Simulation summary

AgAuCl4, Pb_Ag in a sheet, on 1 of 6 sublattice sites
functional: HSE
work function: 5.82 eV

La2GaTe (Cmcm), (001) surface, 8.7 Å film
functional: mBEEF
remark: doubtful: it includes the strain energy of another functional's geometry
surface energy: 0.79 J/m2

hexagonal WC (P-6m2), Cd_W, on 1 of 18 sublattice sites
functional: OFR2
density of states within about 0.4 eV of the Fermi level: 0.224 states/eV per atom

AuPO4 (C2/c)
functional: DD-r²SCANH
computed band gap: 4.37 eV

KNaAuAsO4 (I-4)
functional: r²SCAN
remark: doubtful: the cell and its end members may not have kept one structure
energy of mixing from KNa2AsO4 and KAu2AsO4 in the I-42m structure: 1.116 meV/atom

Ti4InSnC2 (P-6m2)
functional: r²SCAN
lattice constant a: 3.148 Å
lattice constant c: 13.93 Å
density: 6.234 g/cm³
mean distance to the nearest neighbour: 2.343 Å
shortest distance between two atoms: 2.125 Å

V2Pt3S3Se7 (Cm), nanosheet, 2 monolayers
functional: rVV10
remark: doubtful
ionization energy: 5.19 eV

Zr2Ta3Ge4 (P2_1/c)
functional: PET-OMAD-S (machine-learned potential)
remark: without LO-TO splitting
top optical phonon: 278 cm-1

Ca2Ag4Al5 (Fmmm), Cd_Al (site 3 of 3), on 1 of 15 sublattice sites
functional: SG4
remark: doubtful: it includes the strain energy of another functional's geometry
substitution energy: 0.10 eV

La3NiCu3(100) slab (C2/m), film thickness 10.0 Å
functional: GGA-PBEsol
density of states within about 0.2 eV of the Fermi level: 0.950 states/eV per atom

PdAuIn2(10-10) slab (P-3m1), film thickness 10.9 Å
functional: r²SCAN
work function: 3.98 eV

Mn4Al13Si4 (I-4m2), Fe_Mn, on 1 of 8 sublattice sites
functional: HSE
remark: doubtful
substitution energy: -0.31 eV

RuPtP, (110)-oriented film, ~8 Å thick, outermost Pt replaced by Au
functional: v2-sregTM
density of states within about 0.2 eV of the Fermi level: 0.568 states/eV per atom

PdSe6I2, As_Se (site 2 of 3) in a sheet, on 1 of 24 sublattice sites
functional: rVV10
electron affinity: 5.17 eV

Mg2Ni3B (R-3m)
functional: r²SCAN
density of states within about 0.4 eV of the Fermi level: 0.445 states/eV per atom

RbMnVCl6 (P312)
functional: GGA-PBEsol
transverse speed of sound in a polycrystal: 1.770 km/s
elastic Debye temperature: 194.3 K